DFT results

| formula | space group | case | functional | result | experimental value |
|---|---|---|---|---|---|
| LaCuTi2O6 | P4/mmm | - | r2SCAN+D3(BJ) | volume per atom 11.5 Å^3/atom | - |
| GaAl2Sb2As | Imm2 | +1% biaxial strain in the (001) plane | CHGNet 0.3.0 (machine-learned potential) | E_strain 0.453 meV atom⁻¹; avg. in-plane stress (+ = tension) 0.250 GPa | - |
| SnGeSSe | Pm | [010]–[100] shear strain: +2.25% | GW (G₀W₀@PBEsol) | calculated smallest valence-to-conduction band gap at the same k-point 1.256 eV | - |
| ScInO3 | R-3c | - | DFT-PBE | volume per atom 12.7 Å^3/atom | - |
| PbCdSSe | P3m1 | - | DFT-PBEsol | hole effective mass (harmonic mean over directions) 0.656 m₀ | - |
| NbTaLi2O6 | R3 | under uniaxial strain of -2.25% in the [0001] direction, other dimensions fixed | DFT-PBEsol | E_strain 4.746 meV atom⁻¹; uniaxial stress σ (positive in tension) -5.953 GPa | - |
| defect chalcopyrite Al2HgTe4 | - | - | DFT-PBEsol | crystal density 5.749 g cm⁻³; mean nearest-neighbour distance 2.662 Å; a-axis length 6.124 Å; lattice constant c 11.78 Å; mean bond length between the Al site and its 4 nearest neighbours 2.638 Å | density 5.81 g/cm³ (defect chalcopyrite, structure assignment uncertain), a = 6.004, c = 12.11 Å (defect chalcopyrite, 298 K, structure assignment marked uncertain) |
| W8Ti2ZrHf | P3m1 | under biaxial strain of -1.2% in the (0001) plane | DFT-r2SCAN | density of states within about 0.4 eV of the Fermi energy 0.518 states/eV per atom; E_strain 6.286 meV atom⁻¹; avg. in-plane stress (+ = tension) -4.845 GPa | - |
| Al6TaNb | Cmmm | - | DFT-r2SCAN | θD^el 588.1 K | - |
| NbWS4 | P-6m2 | lattice parameters set to WReS4 values | rev-vdW-DF2 | mean nearest-neighbour distance 2.431 Å; mean bond length between the Nb site and its 6 nearest neighbours 2.446 Å | - |
| Nb2BiTaLi4O12 | R3 | uniaxially strained by +3% along [0001] | r2SCAN+D3(BJ) | me* 2.38 m₀ | - |
| GeBi3SbS7 | P3m1 | - | DFT (LDA) | volume per atom 23.2 Å^3/atom | - |
| In3GaSe4 | P3m1 | +1% uniaxial strain along [0001] | DFT (LDA) | volume per atom 27.4 Å^3/atom | - |
| Heusler Rh2CuSn | Fm-3m | +3.6% biaxial strain in the (001) plane, other dimensions held | MACE-MPA-0 (machine-learned potential) | frequency of the lowest Γ-point optical mode (negative values denote imaginary frequencies) 130.0 cm^-1 | - |
| AlScSi2O7 | C2 | under biaxial strain of -1.5% in the (100) plane | SevenNet-l3i5 (machine-learned potential) | volume per atom 10.5 Å^3/atom | - |
| Cu2Ni | I4/mmm | - | DFT (LDA) | volume per atom 10.7 Å^3/atom | - |